Simulation summary

We ran r2SCAN meta-GGA on Sc₆Ir₂B (P4₂/mmc, No. 131) and found that its mass density is 6.54 g cm⁻³, its formation energy ΔE_cp relative to the most competing phases is 106 meV atom⁻¹, its cohesive energy E_c is 5.62 eV atom⁻¹ and its D(E_F) is 0.74 per eV per atom.
When K₃Na₂SiP₃ (P2₁/c, No. 14) is calculated with r2SCAN meta-GGA, the mass density is 2.08 g cm⁻³, the formation energy ΔE_cp relative to the most competing phases is 50 meV atom⁻¹ and the cohesive energy E_c is 2.69 eV atom⁻¹.
When MnFeSb (P6₃mc, No. 186) is calculated with r2SCAN meta-GGA, the mass density is 7.82 g cm⁻³, the cohesive energy E_c is 3.38 eV atom⁻¹ and the D(E_F) is 0.285 per eV per atom.
When NiInGe (Cmce, No. 64) is calculated with r2SCAN meta-GGA, the mass density is 8.19 g cm⁻³, the formation energy ΔE_cp relative to the most competing phases is 34 meV atom⁻¹, the cohesive energy E_c is 3.80 eV atom⁻¹ and the D(E_F) is 0.32 per eV per atom.